Calculated properties

We ran PBEsol on a free-standing 2D crystal of PdSe6Ta2 (+1.6% uniaxial strain in its plane, at right angles to a shortest lattice vector, other dimensions held) and found that its calculated energy gap is 0.0 eV. When ordered Cs0.5Rb0.5F (#123) is calculated with PBE (remark: doubtful), the hole effective mass (harmonic mean over directions) is 1.918 m₀. When La2Mn2O3Se2 (I4/mmm) (-3% uniaxial strain along [100], other dimensions held) is calculated with MACE-MPA-0 (machine-learned potential), the strain energy per atom is 9.634 meV atom⁻¹ and the tension-positive uniaxial stress is -5.793 GPa. When O6PbSr2Ti (#38) (at 12 GPa) is calculated with PBE, the d_max from Sr to its first coordination shell is 2.877 Å and the relative change in volume ΔV/V0 is -9.589 %.